[r2SCAN meta-GGA] hcp-Ru STGB (101̄1)[12̄10] with Sb solute, substituting for Ru 2.3 Å from the boundary plane, one solute atom per 0.66 nm² (remark: this method missed its lab check): segregation energy relative to a substitutional site in bulk Ru (negative = favorable segregation) = -0.19 eV
[harmonic transition-state theory on optB88-vdW//rev-vdW-DF2] AlClI₃* → AlClI₂* + I* on Al/Cu-terminated θ-CuAl₂(101) (remark: the same calculation in rev-vdW-DF2 missed its lab check on barriers): log10 of the rate constant of the forward reaction in s⁻¹ at 200 °C = 8.9, log10 of the rate constant of the forward reaction in s⁻¹ at 300 °C = 9.5, log10 of the rate constant of the forward reaction in s⁻¹ at 400 °C = 9.9, log₁₀(k_−1/s⁻¹), reverse step, per site with θ = 1 for each reacting adsorbate, T = 300 °C = 2.4
[r2SCAN meta-GGA] amorphous In-Ga-Zn oxide (In:Ga:Zn = 2:1:2), O atom (neighbours Ga at 1.84 Å (which has 4 O), Zn at 1.92 Å (4 O), Zn at 2.04 Å (4 O), Zn at 2.39 Å (4 O); 2.91 Å from the defect) at an O vacancy holding one H (charge -1; as H on metal; the missing O was bonded to 1 In, 1 Ga and 1 Zn; nearest metals Ga at 1.5 Å, Zn at 1.9 Å, In at 2.0 Å, Zn at 3.4 Å and Zn at 3.7 Å) (remark: such values missed their lab check; a learned potential made the glass; it may ionize in a larger cell; metals trap two of the electrons, and in HSE06 such forms are almost never as stable as charge +1): C_Q (e²qQ/h) of ¹⁷O = -3.60 MHz, electric field gradient asymmetry parameter = 0.42
[G0W0@ωB97X-D3(BJ)//ωB97X-D3(BJ)] gaseous Co(MeCp)(CO)2, name: dicarbonyl(methylcyclopentadienyl)cobalt (remark: not checked against measurements): BE of occupied level 13 (levels counted from the highest, degeneracies grouped) = 15.3 eV, BE of occupied level 14 (levels counted from the highest, degeneracies grouped) = 15.8 eV, BE of occupied level 15 (levels counted from the highest, degeneracies grouped) = 17.1 eV, BE of occupied level 16 (levels counted from the highest, degeneracies grouped) = 18.0 eV, BE of occupied level 17 (levels counted from the highest, degeneracies grouped) = 18.4 eV, BE of occupied level 18 (levels counted from the highest, degeneracies grouped) = 18.4 eV
[HSE06-D3(BJ)//r2SCAN+rVV10] Si(110) with a single hydrogen atom chemisorbed on each first-layer silicon atom, etch step (*Si)Si(OH)3 + H2O(g) → *SiH + Si(OH)4(g) (H2O breaking the last Si-Si back bond; once the site has reacted with 2 H2O), 1.25 nm² cell (remark: its k-points omit Γ, so the gap may be too wide): calculated thin-slab bandgap (before the etch step, surface states included) = 2.50 eV, slab valence band maximum (VBM) including surface states, relative to vacuum, before reaction = -5.47 eV, slab LUMO energy vs. vacuum before the reaction step = -2.96 eV, calculated band gap of the thin slab at the transition state, including surface states = 2.49 eV
[r2SCAN+rVV10] Hf monomer at an A step (square microfacet) on Al(111) (remark: this method missed its lab check on barriers; the adatom is metastable, as it's lower once it enters or rearranges the surface; it may sink or react before it hops): upper-terrace diffusion barrier (hopping) = 0.113 eV, migration barrier along the step bottom, by hopping = 0.325 eV
[r2SCAN ΔSCF] amorphous In-Ga-Zn oxide (In:Ga:Zn = 4:1:1), In atom (with a share of the trapped electrons; neighbours O at 2.11, 2.18 and 2.20 Å; nearest metal In at 2.77 Å; 2.84 Å from the defect) at interstitial H (charge -1; as a hydroxyl; nearest metals Ga at 2.5 Å, Ga at 2.5 Å, In at 2.6 Å, In at 2.7 Å and In at 2.8 Å) (remark: not checked against measurements; a learned potential made the glass; the structure isn't a minimum in HSE06; metals trap two of the electrons, and in HSE06 such forms are almost never as stable as charge +1; without the cell's charged background, about 0.2 eV higher per unit of positive charge): In 3d XPS binding energy shift vs. the mean over In atoms in the defect-free film = 0.14 eV
[DFT (PBEsol)] hydroxylated bixbyite Y2O3(111), with 3.1 bridging OH per nm², band of the O-H stretch of OH bonded to three Y (one mode per cell) at the reacting site before the step O-H* + SiMe3(NMe2) → O-SiMe3* + HNMe2, 1.9 nm² cell: mean length of the bonds involved in the stretch = 0.971 Å
[r2SCAN meta-GGA] amorphous In-Zn-O with In:Zn = 2:1, O atom (bonded to 4 In; 2.57 Å from the defect) at an O vacancy holding two H (charge 0; as two H on metals; the missing O was bonded to 4 In; nearest metals In at 1.9 Å, In at 2.1 Å, In at 2.4 Å, In at 2.6 Å and In at 3.4 Å) (remark: such values missed their lab check; a learned potential made the glass): C_Q (e²qQ/h) of ¹⁷O = 1.85 MHz, electric field gradient asymmetry parameter = 0.24
[LAK on r2SCAN geometries] amorphous phase of In-Ga-Zn-O with 3:2:1 cation stoichiometry, Zn atom (bonded to 5 O; 3.56 Å from the defect) at interstitial H (charge +1; as a hydroxyl; nearest metals Ga at 2.5 Å, In at 2.6 Å, In at 2.8 Å, In at 3.1 Å and In at 3.3 Å) (remark: such values missed their lab check; a learned potential made the glass): C_Q(⁶⁷Zn) = -6.9 MHz
[r2SCAN molecular dynamics] clean amorphous InGaZnO₄ surface, one impact of a neutral 35 eV Ar atom, incident along the normal, aimed at a point 0.1 Å from the middle of the widest gap between the top atoms, on a line that passes 1.13 Å from O 1.8 Å below the top and 1.83 Å from Zn 2.4 Å below the top, slab at 0 K, depths below the host's highest atom, negative above it (remark: one trajectory, not a mean; a learned potential made the glass): projectile depth position (t = 351 fs) = -1.05 Å
[r2SCAN meta-GGA] the Σ5 (310)[001] symmetric tilt grain boundary in CsCl-type NiAl, pulled along its normal at 0 K with the lateral lattice held, 112-site bicrystal 5.7 Å across at its narrowest with boundaries 13 Å apart, 450 eV cutoff, strain counted from the clean bicrystal's length, tension positive: normal component of stress at 0% extension = -0.1 GPa, normal component of stress at 3% extension = 6.7 GPa, normal component of stress at 6% extension = 11.9 GPa, normal component of stress at 9% extension = 15.9 GPa, normal component of stress at 12% extension = 19.2 GPa, normal component of stress at 15% extension = 21.1 GPa